SevenNet-l3i5 (machine-learned potential) gives orthorhombic FeCoPd2 (space group Pmmm) a lowest zone-centre optic mode frequency (negative when imaginary) of 78.50 cm^-1.
rVV10 gives monoclinic Hf2S3Se (space group Cm) a lowest zone-centre optic mode frequency (negative when imaginary) of 52.95 cm^-1.
DFT (r2SCAN) predicts that monoclinic LiBi4Nb3O14 (space group C2/c) has a lowest zone-centre optic mode frequency (negative when imaginary) of 42.12 cm^-1, an average high-frequency dielectric constant of 5.718 and a directionally averaged long-wavelength refractive index of 2.391.
PET-OMat-S (machine-learned potential) gives tetragonal BeFe2Si (space group P4/mmm) a lowest zone-centre optic mode frequency (negative when imaginary) of 206.2 cm^-1.
DFT (PBEsol) predicts that tetragonal Mg2CuAlS4 (space group I-42m) has a lowest zone-centre optic mode frequency (negative when imaginary) of 86.91 cm^-1, an average high-frequency dielectric constant of 5.338, a directionally averaged long-wavelength refractive index of 2.310 and a Δn (n_e − n_o) of -0.081.
PET-OMat-S (machine-learned potential) predicts that tetragonal Ru2Ni3PtAl6 (space group P4/mmm) has a lowest zone-centre optic mode frequency (negative when imaginary) of 60.05 cm^-1.
PET-OMat-S+D3(BJ) (machine-learned potential) gives monoclinic C8H6Se2 (space group P21/c) a lowest zone-centre optic mode frequency (negative when imaginary) of 29.34 cm^-1.
PET-OMAD-S (machine-learned potential) gives cubic Ag12In3Bi (space group Im-3m) a lowest zone-centre optic mode frequency (negative when imaginary) of 52.01 cm^-1.
SOGGA predicts that cubic Ti4Rh4Bi3As (space group P-43m) has a lowest zone-centre optic mode frequency (negative when imaginary) of 76.26 cm^-1, an onset of the high-absorption region (α ≥ 10/μm) of 1.563 eV, a reflectance at 589 nm of 63.69 %, a RI at 589 nm of 5.417, an extinction coefficient κ (λ = 589 nm) of 4.301 and a RI at 193 nm of 1.211.
SevenNet-0 (machine-learned potential) predicts that orthorhombic Rh3Co13 (space group Cmm2) has a lowest zone-centre optic mode frequency (negative when imaginary) of 64.26 cm^-1.
SevenNet-l3i5 (machine-learned potential) gives tetragonal YRh2P2 (space group P4/nmm) a lowest zone-centre optic mode frequency (negative when imaginary) of 63.84 cm^-1.
MACE-MPA-0 (machine-learned potential) predicts that hexagonal Y2HfTiZn12 (space group P-6m2) has a lowest zone-centre optic mode frequency (negative when imaginary) of 43.38 cm^-1.
PET-OMAD-S (machine-learned potential) gives Pd5Ag4 (space group C2/m) a lowest zone-centre optic mode frequency (negative when imaginary) of 76.73 cm^-1.
DFT (PBEsol) gives rhombohedral Ni7Co (space group R-3m) a lowest zone-centre optic mode frequency (negative when imaginary) of 104.5 cm^-1.
PET-OMat-S (machine-learned potential) predicts that monoclinic Cd2SnGeP2Sb2 (space group C2) has a lowest zone-centre optic mode frequency (negative when imaginary) of 40.73 cm^-1.
hybrid DFT (HSE06) gives trigonal Nb10Si7 (space group P-31m) a lowest zone-centre optic mode frequency (negative when imaginary) of 121.4 cm^-1.
MACE-MPA-0 (machine-learned potential) gives Ba3Sn2O7 (space group Cmmm) a lowest zone-centre optic mode frequency (negative when imaginary) of 31.58 cm^-1.
MACE-MPA-0 (machine-learned potential) gives PbBi2HfO6 (space group R3) a lowest zone-centre optic mode frequency (negative when imaginary) of 59.41 cm^-1.
SevenNet-l3i5 (machine-learned potential) predicts that orthorhombic Ni5Cu7 (space group Cmmm) has a lowest zone-centre optic mode frequency (negative when imaginary) of 77.20 cm^-1.
SevenNet-l3i5 (machine-learned potential) gives hexagonal NbRu2 (space group P63/mmc) a lowest zone-centre optic mode frequency (negative when imaginary) of -92.81 cm^-1.
PET-OMat-S (machine-learned potential) predicts that tetragonal ZnCu2Ag (space group P4/mmm) has a lowest zone-centre optic mode frequency (negative when imaginary) of 108.5 cm^-1.
PET-OMAD-S+D3(BJ) (machine-learned potential) gives rhombohedral carbon dioxide (space group R-3c) (under an applied pressure of 3 GPa) a lowest zone-centre optic mode frequency (negative when imaginary) of 40.05 cm^-1.
PET-OMat-S+D3(BJ) (machine-learned potential) gives monoclinic Cs2AuCuTe2 (space group C2/m) a lowest zone-centre optic mode frequency (negative when imaginary) of 15.70 cm^-1.
MACE-MPA-0+D3(BJ) (machine-learned potential) gives ZnAl2HfN4 (space group Pm) a lowest zone-centre optic mode frequency (negative when imaginary) of 108.1 cm^-1.
PET-MAD-S 1.6 (machine-learned potential) gives orthorhombic Cd7Cu (space group Cmmm) a lowest zone-centre optic mode frequency (negative when imaginary) of 39.22 cm^-1.
PET-OMAD-S (machine-learned potential) gives monoclinic Ti4Si3Ge (space group P2/m) a lowest zone-centre optic mode frequency (negative when imaginary) of 19.20 cm^-1.
PET-MAD-S 1.6+D3(BJ) (machine-learned potential) predicts that hexagonal RbPbP (space group P63mc) has a lowest zone-centre optic mode frequency (negative when imaginary) of 35.08 cm^-1.
DFT-LDA predicts that tetragonal CBrN (space group P4/nmm) (under an applied pressure of 0.5 GPa) has a lowest zone-centre optic mode frequency (negative when imaginary) of 71.10 cm^-1.
hybrid DFT (HSE06) predicts that Ca2Ag3Ga (space group R-3m) has a lowest zone-centre optic mode frequency (negative when imaginary) of 68.06 cm^-1.
WC predicts that a sheet of WS2 (+1% biaxial strain in its plane) has a lowest zone-centre optic mode frequency (negative when imaginary) of 289.8 cm^-1.
PET-OMat-S (machine-learned potential) predicts that rhombohedral AlCoF6 (space group R-3) has a lowest zone-centre optic mode frequency (negative when imaginary) of 108.7 cm^-1.
SevenNet-0 (machine-learned potential) gives monoclinic Au2SO3 (space group P21/c) (remark: doubtful: it relaxed to a cell whose proportions differ from the given one's by over 8%) a lowest zone-centre optic mode frequency (negative when imaginary) of 27.28 cm^-1.